{"compound": "Mn2FeB2", "space_group": "P4/mbm", "method": "r2SCAN meta-GGA", "remark": "doubtful", "G_VRH [GPa]": 165.4, "isotropic Young's modulus in the Voigt–Reuss–Hill (VRH) scheme [GPa]": 398.3, "stiffness matrix element C11 [GPa]": 421.7, "stiffness matrix element C12 [GPa]": 99.84, "stiffness matrix element C13 [GPa]": 152.2, "stiffness matrix element C33 [GPa]": 365.6}
{"compound": "Pd₉AuIn₂", "space_group": "P4/mmm", "system": "neutral palladium vacancy (site 2 of 4), 24-atom host supercell", "method": "DFT (PBEsol)", "mean density of states in a window of roughly ±0.4 eV centred on E_F [states/eV per atom]": 0.802}
{"compound": "ordered Cd₀.₈Hg₀.₂O", "space_group": "C2/m", "system": "(1 0 0) surface plane, slab thickness = 9.6 Å", "method": "DFT-LDA", "mean density of states in a window of roughly ±0.2 eV centred on E_F [states/eV per atom]": 0.299}
{"compound": "Sn₂Ge₅Se₃Te₄", "space_group": "P1", "system": "neutral tellurium-on-tin antisite (next to 1 Se and 5 Te), 28-atom host supercell", "method": "WC", "calculated HOMO-LUMO gap [eV]": 0.000}
{"compound": "CaYS₂", "space_group": "P4/mmm", "system": "(1 1 0) surface plane, slab thickness = 11.0 Å", "method": "HSE12s", "remark": "doubtful", "vacuum work function [eV]": 1.84}
{"compound": "Y₄Zn₃Al", "space_group": "Pmmm", "system": "neutral yttrium vacancy (next to 2 Al and 6 Zn), 32-atom cell, chemical potentials of the pure elements", "method": "r2SCAN meta-GGA", "remark": "doubtful: the cell, or its vacuum, may be too small for this result", "formation energy [eV]": 1.71}
{"compound": "NaBeP", "space_group": "P6₃/mmc", "system": "(112̄0) surface plane, slab thickness = 3.7 Å", "method": "SOGGA", "ionization energy [eV]": 4.22}
{"compound": "Ni₃Fe", "space_group": "P6₃/mmc", "method": "DFT-LDA", "remark": "doubtful: it includes the strain energy of another functional's geometry", "E_f [eV per atom]": -0.06}
{"compound": "SrPdMnGe2", "space_group": "I-4m2", "method": "PET-OMat-S (machine-learned potential)", "softest optical mode frequency at q = 0 (negative if unstable) [cm-1]": 106.0}
{"compound": "Pb₅SnSSe₅", "space_group": "P1", "system": "bismuth incorporated on the lead sublattice (site 4 of 5), on 1 of 15 sublattice sites", "method": "PET-OMAD-S (machine-learned potential)", "substitutional energy [eV]": 0.55}
{"compound": "LiTaRuSi", "space_group": "F4̄3m", "method": "r2SCAN meta-GGA", "hole effective mass (harmonic mean over directions) [mₑ]": 0.595}
{"compound": "KLiMnCl6", "space_group": "P312", "system": "(11-20) surface, 6.2 Å film", "method": "r2SCAN meta-GGA", "calculated VBM–CBM gap [eV]": 1.10}
{"compound": "spinel ZnGa₂O₄", "space_group": "Fd3̄m", "system": "gold incorporated on the gallium sublattice, 12.5% Au doping", "method": "r2SCAN meta-GGA", "remark": "doubtful: two programs disagree under PBEsol", "calculated max. energy gap near E_F [eV]": 0.935}
{"compound": "CoNi₂Sn₄", "space_group": "C2/m", "system": "(1 1 0) surface plane, slab thickness = 3.8 Å", "method": "MACE-MPA-0 (machine-learned potential)", "surface energy per unit area [J m⁻²]": 1.00}
{"compound": "InSn₃Te₄", "space_group": "P4/mmm", "method": "r2SCAN+SOC", "mean density of states in a window of roughly ±0.4 eV centred on E_F [states/eV per atom]": 0.249}
{"compound": "Zn2SiO4-V", "space_group": "Imma", "system": "Mn substituting for Si, 1 in 4", "method": "HISS", "remark": "doubtful", "calculated max. energy gap near E_F [eV]": 3.070, "observed": "undoped Zn2SiO4 (willemite, R-3): band gap 5.4 eV"}
{"compound": "FePt6Pd", "space_group": "P4/mmm", "system": "neutral Pd vacancy, 32-atom cell", "method": "DFT (PBEsol)", "remark": "doubtful", "net spin magnetic moment per cell [Bohr magnetons]": 17.52}
{"compound": "anti-PbCl2-type Rb₂Te", "system": "(0 1 0) surface plane, slab thickness = 8.2 Å", "method": "r2SCAN meta-GGA", "surface energy per unit area [J m⁻²]": 0.26}
{"compound": "Ti₅Se₄", "space_group": "I4/m", "system": "lithium incorporated on the titanium sublattice (12-fold site), on 1 of 15 sublattice sites", "method": "MACE-MPA-0 (machine-learned potential)", "substitutional energy [eV]": 0.74}
{"compound": "AgCr4MnSe8", "space_group": "I-4m2", "system": "S substituting for Se (next to 3 Cr and 1 Mn), 1 in 16", "method": "r2SCAN meta-GGA", "substitutional energy [eV]": -0.27}
{"compound": "TiMo3", "space_group": "Cmmm", "system": "(010) surface, 9.0 Å film", "method": "r2SCAN meta-GGA", "average nearest-neighbor distance [Å]": 2.682, "distance between the top and bottom atomic planes of the slab [Å]": 6.831, "shortest nearest-neighbor distance [Å]": 2.663}
{"compound": "TaTi3V6W2", "space_group": "R3m", "method": "HSE12s", "average volume per atom [Å³ per atom]": 15.1}
{"compound": "Ni2GeO4", "space_group": "Fd-3m", "system": "Cr substituting for Ni, 1 in 8", "method": "DFT (PBEsol)", "substitutional energy [eV]": -1.95}
{"compound": "Sr₂CaNAs", "space_group": "Imma", "system": "bismuth incorporated on the arsenic sublattice, on 1 of 8 sublattice sites", "method": "DFT-LDA", "substitutional energy [eV]": 0.25}
{"compound": "Zr₅NiSb₃", "space_group": "P6₃/mcm", "system": "zinc incorporated on the nickel sublattice, on 1 of 4 sublattice sites", "method": "r2SCAN+rVV10", "mean density of states in a window of roughly ±0.4 eV centred on E_F [states/eV per atom]": 0.575}
{"compound": "Li₄Zn₂SiGeS₈", "space_group": "C2", "method": "DFT (PBEsol)", "average volume per atom [Å³ per atom]": 19.4}
{"compound": "Au₅Zn₂Al₂", "space_group": "C2/m", "system": "(1 1 0) surface plane, slab thickness = 8.2 Å", "method": "r2SCAN meta-GGA", "surface energy per unit area [J m⁻²]": 0.95}
{"compound": "In₃Ga₃Al₂As₈", "space_group": "R3m", "system": "neutral arsenic vacancy (site 4 of 8), 64-atom host supercell", "method": "DFT-LDA", "remark": "doubtful", "net spin magnetic moment per cell [Bohr magnetons]": 0.000, "max. atomic spin moment m_s [Bohr magnetons]": 0.000}
{"compound": "MgPb₇Se₈", "space_group": "P1̄", "system": "indium incorporated on the lead sublattice (site 3 of 4), on 1 of 14 sublattice sites", "method": "r2SCAN meta-GGA", "length of lattice vector a [Å]": 4.279, "b lattice parameter [Å]": 7.475, "length of lattice vector c [Å]": 14.27, "mean dopant–neighbour distance over the 6 closest atoms [Å]": 2.970, "change in average atomic volume [%]": -1.068}
{"compound": "CsNa₂TaS₄", "space_group": "I4̄2m", "method": "PET-MAD-S 1.6+D3(BJ) (machine-learned potential)", "E_f [eV per atom]": -1.47}
{"compound": "LaAg₂Zn", "space_group": "R3̄m", "system": "(112̄0) surface plane, slab thickness = 9.1 Å", "method": "rev-vdW-DF2", "mean density of states in a window of roughly ±0.2 eV centred on E_F [states/eV per atom]": 0.777}
{"compound": "Ba₂ZnAl", "space_group": "R3m", "system": "(112̄0) surface plane, slab thickness = 8.9 Å", "method": "DFT-LDA", "remark": "doubtful: it includes the strain energy of another functional's geometry", "surface energy per unit area [J m⁻²]": 0.55}